Compound; Space group; System; Method; Result
monoclinic ordered IrGe0.5Si0.5; P21; -; DFT-PBE; "shortest distance from Ge to its first shell of neighbours 2.518 Å; longest distance from Ge to its first shell of neighbours 3.041 Å"
tungsten(IV) oxide; -; sheet; DFT-PBEsol; "lattice constant a 2.807 Å; mean distance to the nearest neighbour 2.032 Å; height between the outermost atoms 2.451 Å"
trigonal Al6PAs2Sb3; P3m1; -; DFT-PBEsol; bulk modulus 63 GPa
trigonal CdPbSSe; P3m1; -1% [11-20] uniaxial strain; DFT (r2SCAN); mean transverse strain 0.331 %